HSE gives Nb substituting for Ta (site 2 of 4) in Ta7Mo (space group P2/m) (1 in 28) a substitution energy of 0.0 eV.
HSE predicts that Te_As (next to 1 Al and 3 Ga) in Ga₂Al₂AsSb₃ (space group Pm) (1 of 4 replaced) (remark: doubtful: it includes the strain energy of another functional's geometry) has a substitution energy of 1.0 eV.
GGA-PBEsol predicts that As_P (site 2 of 2) in LiTiP₂O₇ (space group P2₁) (1 of 8 replaced) has a substitution energy of 2.4 eV.
rev-vdW-DF2 predicts that Sc_Sr in SrO₂ (space group Cmcm) (1 of 16 replaced) (remark: doubtful: it includes the strain energy of another functional's geometry) has a substitution energy of -1.4 eV.